Formula  Symmetry  Case  Method  Remark  Result
hydroxylated wz-ZnO(0001) (5.6 μ-OH nm⁻²)  -  surface Zn atom (bonded to 3 O, and to Cl of the adsorbate; 1.3 Å below the adsorbate-free surface's top heavy atom) beside intact adsorbed AlCl3, adsorption density 0.92 nm⁻²  PBEsol ΔSCF on r²SCAN+rVV10 geometries  its lab check passed, but had no case like this; the slab has an unscreened polarization field; partly dissociated, with a bond stretched by over 18%; the slab's own field lowers the top's lines by roughly 0.2 eV against the substrate's; at best metastable, as a reacted form is lower; a bond of the surface opens  core-level Zn 2p3/2 binding-energy shift (relative to the substrate's own line) 0.46 eV
amorphous GaZnO_x (Ga/Zn = 1/5)  -  Ga atom (with a share of the trapped electrons; neighbours O at 1.89, 1.91 and 1.92 Å; nearest metal Zn at 2.68 Å; 1.46 Å from the defect) at an O vacancy (charge 0; the missing O was bonded to 1 Ga and 2 Zn; nearest metals Ga at 1.5 Å, Zn at 1.5 Å, Zn at 1.8 Å, Ga at 3.1 Å and Zn at 3.2 Å)  LAK ΔSCF on r²SCAN geometries  not checked against measurements; a learned potential made the glass  core-level Ga 2p binding-energy shift (relative to its element's mean in the defect-free film) -0.12 eV
RuCp2 adsorbed on β-Si3N4(0001) with 6.0 Cl and 6.0 NH per nm²  -  coverage 0.67 per nm², intact  rev-vdW-DF2//r²SCAN+rVV10  not checked against measurements  adsorption energy (negative if bound) -0.37 eV
initially bare Si(111), with adatoms and rest atoms (2×2), after adsorbing 1.3 Cl per nm²  -  reaction Cl(g) → Cl(surface), 1.53 nm² cell  r²SCAN+rVV10  this method missed its lab check on metals  mean reaction energy (from zero up to this coverage) -4.09 eV
SiH2Cl* on Si-terminated NiSi2(111) precovered by PF3* at 1.7 nm⁻²  -  lateral cell area: 1.15 nm²  rev-vdW-DF2  this method missed its lab check on clean surfaces; an adsorbed state may be short-lived  formation energy (against SiH4(g), HCl(g) and H2(g)) -1.63 eV; change in adsorption energy from the clean surface (positive if weaker) -0.11 eV
diffusion of cobalt in bulk iridium  -  -  PBEsol  the same calculation in r2SCAN missed its lab check  migration barrier of the pair of substitutional Co and a vacancy on Ir sites 2.45 eV
amorphous phase of In-Ga-Zn-O with 1:2:1 cation stoichiometry  -  O atom (of a hydroxyl; neighbours Ga at 1.87 Å (which has 4 O), Zn at 2.10 Å (5 O); H at 0.985 Å; 0.98 Å from the defect) at interstitial H (charge +1; as a hydroxyl; nearest metals Ga at 2.4 Å, Ga at 2.8 Å, Ga at 2.8 Å, Zn at 2.8 Å and Ga at 2.9 Å), broadening = 1 eV, energy calibrated to expt. ZnO peak  r²SCAN with half a core hole  such values missed their lab check; a learned potential made the glass; includes a lasting rearrangement of the glass  onset of the O K-edge absorption (where the cross-section reaches 0.25 Mb) 533.88 eV; centroid of the O K-edge absorption (over 528 to 548 eV) 540.25 eV; peak energy of the O K-edge absorption (1st of 2 peaks) 536.7 eV; peak energy of the O K-edge absorption (2nd of 2 peaks) 539.9 eV
cubic Al4Sb3As  P-43m  Ru(i) defect, ordered phase of the alloy, optimal growth conditions for incorporation, Ru chemical potential -1.3 eV relative to its elemental reference  r²SCAN+rVV10 with HSE06 band edges  a lower state may be missing; not checked against measurements  formation energy with Fermi level at valence band top (charge +2) 1.97 eV; formation energy with Fermi level at valence band top (charge +1) 2.41 eV; formation energy with Fermi level at valence band top (charge 0) 3.15 eV; formation energy with Fermi level at valence band top (charge -1) 4.54 eV; formation energy with Fermi level in mid gap 3.13 eV
protolytic elimination of CH4 from Al(CH3)2F + HF to form Al(CH3)F2 in the gas phase  -  -  PW6B95-D3(BJ)//ωB97X-D3(BJ)  -  reaction enthalpy at 298 K -187.5 kJ/mol
Co  P63/mmc  free-standing 0.79 nm thick (0001) film, 4 atomic layers, with 9.6 Cl atoms/nm² adsorbed in an ordered layer on the top face  PBEsol  this method missed its lab check on elements' work functions  work function (mean of the top and bottom faces) 4.83 eV
solid C24H43O5Sb (SMILES CC[O][Sb]12([O]C(C(C)(C)C)=CC(C(C)(C)C)=[O+]1)[O]C(C(C)(C)C)=C[C-](C(C)(C)C)[O]2)  -  molecular solid, space group C2/c, 4 f.u. per primitive cell, ordered approximation to the disordered crystal  rev-vdW-DF2  -  mean Sb-O bond length 2.195 Å; shortest intermolecular Sb-H contact 3.13 Å; shortest intermolecular Sb-C contact 3.74 Å; shortest intermolecular H-H contact 2.11 Å
clean Cu(100) single-crystal surface  -  ordered monolayer of the carboxylic acid C7HF5O2 (R-COOH → RCOO* + ½ H2, R = pentafluorophenyl), grafting density 2.63 molecules/nm², 1 per simulation cell  rev-vdW-DF2  not checked against measurements  reaction energy per molecule (from the uncoated surface and the gas, negative if favourable) -1.34 eV; reaction energy per area (from the uncoated surface and the gas, negative if favourable) -3.5 eV/nm²; work function of the uncoated surface 4.81 eV
tetragonal CuAl2  I4/mcm  Mn_Cu + F_i defect complex, θ structure, 96-site cell, d = 3.31 Å, 1 host atom neighbouring both, F with 2 Al neighbours  r2SCAN  the functionals find different magnetic states  magnetic moment of Mn 2.80 μB; magnetic moment of F 0.00 μB
hexagonal HfB2  P6/mmm  Co(B) defect  RPBE on r²SCAN geometries  not checked against measurements; may not be converged with the cell's size  solution energy (against bulk Co and bulk B) 2.62 eV
[WCl2(OH)2(H2O)2]⁰(aq)  -  octahedral, S = 1  ωB97M-V/SMD//B3LYP-D4 with no outer waters  -  Wiberg bond order from W to Cl 0.57; Wiberg bond order from W to hydroxide 0.90; Wiberg bond order from W to water 0.32
w-AlN  -  Tc(Al) defect, total magnetization (μB): 2 for q = +2, 1 for q = +1  r2SCAN  this method missed its lab check  transition level above valence band (+2/+1) 1.51 eV; transition level below conduction band (+2/+1) 3.40 eV